Computed values

GaInNAs (Pmn21, orthorhombic) (-3% biaxial strain in the (001) plane, other dimensions held) was studied in optB88-vdW, where its DOS near EF (about ±0.2 eV) equals 0.029 states/eV per atom, its strain energy equals 22.42 meV per atom and its mean in-plane stress (negative in compression) equals -6.511 GPa.
Mg2Be3S2Se3 (R3m, rhombohedral) was studied in HSE06, where its theoretical energy gap equals 3.21 eV.
Mn3Ni2 (Immm) was studied in AM05 (remark: doubtful: it includes the strain energy of another functional's geometry), where its ΔEf equals 0.06 eV atom⁻¹.
Within PBEsol, MnPd2Cu (Fm-3m, cubic) is found to have a cell volume per atom of 13.6 Å³/atom.
Within r²SCAN, BiNbO4 (Cmc21) (+1.5% uniaxial strain along [010]) is found to have an a of 3.906 angstrom, a unit-cell parameter b of 15.33 angstrom, a length of lattice vector c of 5.641 angstrom, a calculated density of 7.195 g/cm^3, an average nearest-neighbor distance ⟨dNN⟩ of 2.018 angstrom and a shortest Bi nearest-neighbour distance of 2.263 angstrom. As measured, unstrained BiNbO4 (phase not stated) has a density of 7.297 g/cm³ (from XRD lattice parameters).
Ni2C (P-62m, hexagonal) was studied in PBEsol, where its DOS near EF (about ±0.2 eV) equals 0.391 states/eV per atom.
Hf2MoRu (P4/mmm) was studied in PBEsol, where its ρ × λ (directional average) equals 7.406 10⁻¹⁶ Ω m², its product of resistivity and electron mean free path in the ab plane equals 6.869 10⁻¹⁶ Ω m², its c-axis resistivity–mean free path product equals 8.778 10⁻¹⁶ Ω m², its polycrystalline Poisson's ratio ν (Hill average) equals 0.310, its longitudinal wave velocity of the polycrystalline aggregate equals 4.754 km s⁻¹ and its vt (polycrystal) equals 2.493 km s⁻¹.
Within PET-OMat-S (machine-learned potential), In4GaAsSb4 (Imm2, orthorhombic) (at 4.5 GPa) is found to have a cell volume per atom of 30.8 Å³/atom.
Ba2TeSe2S (P1, triclinic) was studied in WC (remark: doubtful: it includes the strain energy of another functional's geometry), where its enthalpy of mixing ΔH_mix from the P1 end members Ba2Se3S and Ba2Te3S equals -0.805 meV per atom.
IrAl5 (Pmmm, orthorhombic) (+1.6% biaxial strain in the (010) plane) was studied in HISS (remark: without LO-TO splitting), where its highest Γ-point phonon frequency equals 406 cm^-1.
Within optB88-vdW, CaSn2S3 (I4/mmm, tetragonal) is found to have a theoretical energy gap of 0.38 eV.
Within PET-OMat-S (machine-learned potential), MgZn2SSe2 (P3m1, trigonal) is found to have a ΔEf of -0.71 eV atom⁻¹.